Within PBEsol ΔSCF on r2SCAN+rVV10 geometries, a surface Al atom (bonded to 6 Ru and 2 Al, and to O of the adsorbate; 0.1 Å above the adsorbate-free surface's top heavy atom) beside intact adsorbed Ti(OMe)4 on clean RuAl(110) (θ = 1.00 nm⁻²) (remark: its lab check passed, but had no case like this) is found to have an Al 2p3/2 binding energy shift relative to the substrate peak of 0.61 eV.
A surface O atom (bonded to H and Si, and to Al of the adsorbate; level with the adsorbate-free surface's top heavy atom) beside the adsorbed product of the step O-AlCl2* + NH3 → O-AlCl(NH2)* + HCl (earlier: AlCl3 monomer binds at O-H and loses Cl as HCl) on α-cristobalite SiO2(101) with 4.9 single silanols per nm² (coverage 0.61 per nm²) was studied in r2SCAN on r2SCAN+rVV10 geometries (remark: the product may have lower forms), where its ground-state q_Bader(O) equals -1.51 e and its final-state Bader charge of O, including the core-hole charge equals -0.92 e.
Within HSE06-D3//r2SCAN+rVV10, HF(ads) on a-Ta₂O₅, OH site density 4.7 /nm² (molecularly adsorbed at 0.79 per nm²) (remark: not checked against measurements; one small patch, and a learned potential made the glass; the surface is metastable, as it has a lower form) is found to have an adsorption energy (negative if bound) of -0.88 eV.
In-site Ga in cubic In₂O₃ (indium site of S₆ point symmetry, charge q = +2, scattering from mobile carriers omitted, [defect] = 1 × 10²⁶ m⁻³) was studied in r2SCAN + T-matrix and Boltzmann transport (remark: this method missed its lab check on dopants that give free carriers; rough, as an atom is too loosely held to be harmonic), where its lattice thermal conductivity κ_L at room temperature in the mass-only approximation for defect scattering equals 13.2 W/m-K.
Within ωB97M-V//ωB97X-D3(BJ), the MoF₃⁺ + O dissociation pathway of isolated MoOF₃⁺ (remark: not checked against measurements) is found to have a fragmentation energy at 0 K of 6.10 eV.
Within r2SCAN+rVV10//PBE0-D3(BJ), the gas-phase reaction RuO2 → RuO + O (remark: not checked against measurements; spin-orbit coupling is treated only roughly) is found to have a heat of reaction, ΔH, at 298 K of 520.0 kJ/mol.
Within HSE06 ΔSCF on r2SCAN+rVV10 geometries, an O atom (in H2O, which has no bond to the surface; bonded to 2 H; accepting an H bond from N, donating an H bond to N) of reacted H2O2 (split into H2O (with no bond to the surface) and O (on Si)) on (2×1)-reconstructed Si(100) surface with one Si–NH₂ and one Si–H per dimer, all Si–NH₂ on the same side of the row (θ = 0.85 nm⁻²) (remark: other products may be lower) is found to have a BE(O 1s) relative to E_vac of the surface prior to adsorption (single-line experimental calibration) of 536.50 eV.
C₂H₄ adsorbed on the Si-terminated NiSi₂(111) surface was studied in RPBE//rev-vdW-DF2 (remark: the same calculation in rev-vdW-DF2 missed its lab check on binding energies), where its ΔG_ads (harmonic approximation, 200 °C, 10 Pa) equals 0.68 eV, its ΔG_ads (harmonic approximation, 300 °C, 10 Pa) equals 0.94 eV and its ΔG_ads (harmonic approximation, 400 °C, 10 Pa) equals 1.19 eV.
Within ωB97M-V/SMD//B3LYP-D4, the first intermediate in the aqueous cleavage of the Si-Si bond of Si(OH)3-SiH3 (a cluster model of silicon) by water (helped by NH3) (3 further explicit waters, etchant at 1 mol/L, associative path; at this point: adduct) is found to have a Wiberg bond index (WBI) for the Si-Si bond to the departing group of 0.86, a q_IAO(central Si) of 1.52 e and an IAO charge q(Si) of the leaving atom of 0.25 e.
Within rev-vdW-DF2//r2SCAN+rVV10, the reaction H2 → H* + H* (with one H going to the surface's N) on bare tetragonal W2N(001), of the β-Mo2N type (1.46 nm² surface unit cell) (remark: r2SCAN+rVV10 missed its lab check on barriers; its electronic state is in doubt; the slab has a lower form) is found to have an energy of the transition state with respect to the separated reactants of 0.60 eV.
Within DD-r2SCAN, an O-site vacancy in monoclinic HfO₂ (P2₁/c, no. 14) (3-coordinate O site, mean O–Hf bond length 2.08 Å, spin-only moments 0 μB (charge +2) and 1 μB (charge +1)) (remark: from an extrapolated curve; such barriers missed their lab check, and real ones can be far lower) is found to have a height of the crossing point above the initial-state minimum in the configuration coordinate diagram, electron capture at q = +2 of 0.35 eV.
VAl₃ (1 0 3) (I4/mmm, no. 139) (outer planes as cut: Al/Al/V/Al at depths of 0.0/0.6/1.1/1.7 Å, axes: 3.8 × 3.8 × 8.3 Å) was studied in RPBE//rev-vdW-DF2 (remark: not checked against measurements), where its work function φ equals 4.3 eV.
A Ga atom (with a share of the trapped electrons; neighbours O at 1.86, 1.89 and 1.90 Å; nearest metal Ga at 2.51 Å; 1.67 Å from the defect) at an O vacancy (charge 0; the missing O was bonded to 1 In, 2 Ga and 1 Zn; nearest metals Ga at 1.7 Å, Ga at 1.7 Å, Zn at 1.8 Å, In at 2.7 Å and Ga at 3.2 Å) in amorphous oxide with a metal composition of In:Ga:Zn = 1:3:6 was studied in HSE06 ΔSCF on r2SCAN geometries (remark: not checked against measurements; a learned potential made the glass), where its Ga 2p binding energy relative to the average for gallium in the defect-free film equals 0.12 eV.
Within B2GP-PLYP-D3(BJ)//ωB97X-D3(BJ), the gas-phase dissociative electron attachment e⁻ + Te(OH)(OiPr) → Te(OH) + OiPr⁻ (remark: not checked against measurements) is found to have an E_th (thermochemical, 0 K) of 0.71 eV.
Within rev-vdW-DF2, the CCCHCHCCHO/Mo(111) adsorption system (remark: this method missed its lab check) is found to have an energy of formation from CH₄(g), H₂O(g) and H₂(g) of 4.42 eV.
The etch step HBr(g) → Br (on 3 Cu) + H (on 3 Cu) (HBr breaking its H-Br bond) on bare Cu(111) (0.88 nm² cell) was studied in RPBE//r2SCAN+rVV10 (remark: not checked against measurements; the saddle covers only part of the step), where its activation barrier from an intermediate equals 0.13 eV, its E_TS − E_separated reactants equals -0.80 eV, its reverse barrier equals 0.12 eV and its overall activation energy, taken as the largest climb from any state to a later one equals 0.18 eV.
solid V(NMe2)4 (molecular crystal in the P-1 structure, primitive cell of 4 formula units) was studied in rev-vdW-DF2 (remark: this method missed its lab check on differences between like compounds; this functional's sublimation energies depend on the pseudopotentials), where its electronic sublimation energy (no vibrational corrections) equals 88.8 kJ/mol, its molar sublimation enthalpy Δ_subH_m(298 K) equals 84.6 kJ/mol, its crystal dissociation energy into unrelaxed monomers equals 89.7 kJ/mol and its energy change on relaxing an isolated molecule from its crystal geometry equals -1.0 kJ/mol.
Within B2GP-PLYP-D3(BJ)//ωB97X-D3(BJ), gas-phase SiH₃⁺ formation via e⁻ + AsH₂(SiH₃) → AsH₂ + SiH₃⁺ + 2e⁻ (remark: not checked against measurements) is found to have an E_th (thermochemical, 0 K) of 10.74 eV.
the gas-phase dissociative ionization e⁻ + SnMe3(SiCl3) → SnMe3⁺ + SiCl3 + 2 e⁻ was studied in PBE0-D3(BJ)//ωB97X-D3(BJ) (remark: not checked against measurements), where its E_th (thermochemical, 0 K) equals 9.25 eV.
Fe-substituted wurtzite GaN (8.33% cation-site substitution) (unstressed single-domain crystal, disorder represented by a single Ga₄₄Fe₄N₄₈ quasirandom cell) was studied in r2SCAN+rVV10, where its clamped-ion e33 equals -0.93 C m⁻², its relaxed-ion minus clamped-ion piezoelectric constant e33 equals 1.71 C m⁻² and its C33 (clamped-ion) equals 455 GPa.
Si_Co antisite 4.3 Å below the Co/Si-terminated CoSi(100) surface was studied in BEEF-vdW on rescaled rev-vdW-DF2 geometries (remark: the same calculation in rev-vdW-DF2 missed its lab check on pure metals; the clean slab may be magnetic), where its energy to replace one cobalt atom with silicon, using solid silicon and ferromagnetic solid cobalt as reservoirs equals 2.54 eV.
SiMe2(NMe2)2 adsorbed on bare θ-TaN(0001), ending in Ta (molecularly adsorbed at 1.12 per nm²) was studied in vdW-DF2 (remark: the surface is metastable, as it has a lower form; at best metastable, as a reacted form is lower in r2SCAN+rVV10), where its shortest N_ads–Ta_surf bond distance equals 2.67 Å.
hydroxylated monoclinic ZrO₂(-111) with 2.3 terminal OH, 2.3 bridging OH and 2.3 H₂O per nm², with NH₃ adsorbed (molecularly adsorbed at 0.75 per nm²) was studied in RPBE-D3//r2SCAN+rVV10 (remark: not checked against measurements), where its adsorption energy (negative if bound) equals -1.00 eV.
the reaction H2* + Cl* → HCl* + H* on Si-terminated PtSi(011) (axes b < a < c) was studied in harmonic transition-state theory on RPBE//rev-vdW-DF2, where its 200 °C forward rate constant per site at unit coverages, log10(k/s⁻¹) equals -2.6, its 300 °C forward rate constant per site at unit coverages, log10(k/s⁻¹) equals -0.5, its 400 °C forward rate constant per site at unit coverages, log10(k/s⁻¹) equals 0.9 and its lg(k_rev/s⁻¹) at 300 °C, site-normalised, unit coverages equals 7.8.